1. Ag1 In1 Zn1 in P3m1: r²SCAN ρλ along the worst axis 10.6 ×10⁻¹⁶ Ω m²
2. Ir1 Mg1 Sc1 Zr1 in F-43m: r²SCAN absorption cross section per unit volume of a small sphere in water from 400 to 700 nm 11 μm²/μm³, absorption cross section per unit volume of a small sphere in water from 700 to 1350 nm 5.4 μm²/μm³
3. LaPdAl in P-62m: r²SCAN ρλ along the worst axis 28.8 ×10⁻¹⁶ Ω m²
4. In2 Ni1 Yb1 in Cmcm: r²SCAN elastic stiffness constant C44 38.2 GPa, elastic stiffness constant C55 66.1 GPa, elastic stiffness constant C66 32.8 GPa
5. Cu1 Ga2 Pt8 in C2/m: r²SCAN perceptual lightness L* 84, CIELAB a* 0.00, colour coordinate b* 6, CIELAB chroma C* 6
6. In1 Sn1 Ti4 in C2/m: r²SCAN electron occupation of the 3d subshell per titanium atom 2.9, mean energy of the filled titanium 3d states measured from the Fermi level -1.18 eV, electron occupation of the 5s subshell per indium atom 1.2, mean energy of the filled indium 5s states measured from the Fermi level -6.18 eV, electron occupation of the 5p subshell per indium atom 2.6, mean energy of the filled indium 5p states measured from the Fermi level -2.62 eV
7. Cu3 In3 O8 in P21/c: HSE calculated smallest direct band-gap energy Eg,dir 2.04 eV
8. Cd1 O2 Zn1 in P21: r²SCAN elastic stiffness constant C11 233 GPa, elastic stiffness constant C12 76.1 GPa, elastic stiffness constant C13 92.7 GPa, elastic stiffness constant C22 213 GPa, elastic stiffness constant C23 110 GPa, elastic stiffness constant C33 204 GPa
9. K1 O5 Sr2 Ta1 in Immm: r²SCAN energy separation between the two highest valence bands 0.18 eV
10. C17H16O3 in Pc: r2SCAN+rVV10 mean atomic volume 9 Å³ per atom
11. Zr2FeNi3 in R-3m: r²SCAN K0 158 GPa
12. S1 V4 Zr9 in Cmcm: r²SCAN enthalpy of formation -0.2 eV atom⁻¹